DFT results

Formula	Space group	System	Functional	Remark	Highest optical phonon frequency at Γ [1/cm]
cubic Al3Rh	Pm-3m	-1% [111] uniaxial strain	PET-OMat-S (machine-learned potential)	without LO-TO splitting	359